Formula	Space group	Method	Remark	Enthalpy of formation [eV/atom]	measured
cubic KHgCl3	Pm-3m	LDA	-	-1.30	KHgCl3 (phase not stated): formation enthalpy -671.1 kJ/mol
cubic CeNi2In	Fm-3m	AM05	-	-0.30	-
tetragonal Ti3Zn	I4/mmm	PBEsol	-	-0.12	-
monoclinic ordered SrZr0.5Hf0.5O3	C2/m	SevenNet-0 (machine-learned potential)	-	-3.35	-
Ti2Ta2Ru2Co3Ni3	Cm	r²SCAN+rVV10	doubtful: it includes the strain energy of another functional's geometry	-0.19	-
triclinic C14H12N2O4	P-1	LDA	doubtful: it includes the strain energy of another functional's geometry	-0.37	-
orthorhombic PbLa2O4	Cmcm	PBEsol	-	-2.71	-
rhombohedral Al13C2	R-3m	HSE06	-	0.21	-
CTGS (Ca3Ga3Si2TaO14)	-	SCAN+rVV10	doubtful: it includes the strain energy of another functional's geometry	-2.98	-
C25H23NSe	C2	PBEsol+D3(BJ)	doubtful: it includes the strain energy of another functional's geometry	0.00	-
W4Nb3ReSn4	Amm2	r2SCAN	-	0.02	-
tetragonal V2GaS4	I4_1/amd	PET-OMat-S (machine-learned potential)	-	-0.81	-
trigonal PtIr2Si2	P-3m1	HSE06	-	-0.73	-
rhombohedral Ba2BiBr	R-3m	PET-OMAD-S (machine-learned potential)	-	-1.48	-
La3Y2AlO9	P3m1	PBEsol	-	-3.28	-
BaTmFe4O7	P1	PBE+U	-	-2.27	-
hexagonal AuInO2	P6_3/mmc	RPA@r²SCAN	-	-1.16	-
monoclinic ordered PtNbMo0.5W0.5S6	C2	r²SCAN+rVV10	doubtful: it includes the strain energy of another functional's geometry	-0.71	-
Mg2ZnSn3O6	Cm	MACE-MPA-0 (machine-learned potential)	-	-1.79	-
NaAgF2	Pmma	PBEsol	-	-1.75	-
orthorhombic CoZnAl2	Cmcm	r2SCAN	-	-0.20	-
CaWF6	Fm-3m	r2SCAN	-	-3.05	-
tetragonal Re4Fe2PtNi3	P4mm	PBEsol	-	0.12	-
orthorhombic BaZn2O3	Immm	BLYP	doubtful: it includes the strain energy of another functional's geometry	-1.79	-